First-principles data

Formula; Space group; Method; Result
HfZr35Ni11N12Po; P1; r²SCAN; "density 7.41 g/cm³; energy above competing phases 26 meV/atom; cohesive energy 6.30 eV/atom; states at Fermi level 0.51 per eV per atom"
GdY2In3O9; P63cm; r²SCAN; "density 6.45 g/cm³; energy above competing phases 3 meV/atom; cohesive energy 5.84 eV/atom"
Mg3Cd3Zn2S8; R3m; r2SCAN+rVV10; "density 3.66 g/cm³; energy above competing phases 37 meV/atom; cohesive energy 3.48 eV/atom"
ZrTiRh6; P63/mmc; r²SCAN; "density 10.76 g/cm³; energy above competing phases 48 meV/atom; cohesive energy 6.03 eV/atom; states at Fermi level 0.98 per eV per atom"
Y3Ga3Mo2O12; Ia-3d; r²SCAN; "density 5.85 g/cm³; energy above competing phases 70 meV/atom; cohesive energy 6.01 eV/atom"
NiIrSi4; P4/mmm; r²SCAN; "density 7.11 g/cm³; energy above competing phases 298 meV/atom; cohesive energy 5.25 eV/atom; states at Fermi level 0.19 per eV per atom"
Mn4AlSnBi3; Cm; r²SCAN; "density 8.06 g/cm³; cohesive energy 2.94 eV/atom; states at Fermi level 0.521 per eV per atom"
UB6O12; R-3; r²SCAN; "density 2.57 g/cm³; energy above competing phases 100 meV/atom; cohesive energy 6.64 eV/atom"
Ca2Al6O11; C2/m; r²SCAN; "density 3.67 g/cm³; energy above competing phases 23 meV/atom; cohesive energy 6.30 eV/atom"
RbNaIn2O4; R-3m; r²SCAN; "density 6.00 g/cm³; energy above competing phases 6 meV/atom; cohesive energy 4.05 eV/atom"
Ca4LaV3O13; P-3; r2SCAN+U; density 3.72 g/cm³
HfPSe; P4/nmm; r²SCAN; "density 7.95 g/cm³; energy above competing phases 90 meV/atom; cohesive energy 5.29 eV/atom; states at Fermi level 0.24 per eV per atom"